Calculated properties

[r²SCAN] tetragonal ordered TiPtNiIn0.5Al0.5 (#115), -1% uniaxial strain along [001] (remark: without LO-TO splitting): ω_max(Γ) = 323 cm⁻¹
[r²SCAN] Nb2AlC (R3m) (remark: without LO-TO splitting): ω_max(Γ) = 632 cm⁻¹
[GGA-PBEsol] tetragonal PtIr2CuAl4 (#99) (remark: without LO-TO splitting): ω_max(Γ) = 409 cm⁻¹
[GGA-PBEsol] triclinic AlSb3Nb4O16 (#1) (remark: doubtful: the cell isn't fully relaxed; without LO-TO splitting): ω_max(Γ) = 922 cm⁻¹
[BEEF-vdW] hexagonal ordered RbGaSi0.5Ge0.5 (#187) (remark: without LO-TO splitting): ω_max(Γ) = 318 cm⁻¹
[SevenNet-l3i5 (machine-learned potential)] tetragonal tungsten digermanide (#139) (remark: without LO-TO splitting): ω_max(Γ) = 262 cm⁻¹
[r²SCAN] rhombohedral ordered Cd0.25Hg0.25Zn0.5S (#160), -4.5% uniaxial strain along [11-20], other dimensions held (remark: without LO-TO splitting): ω_max(Γ) = 353 cm⁻¹
[HSE06+D3] triclinic AgInP2Se5S (#1) (remark: without LO-TO splitting): ω_max(Γ) = 555 cm⁻¹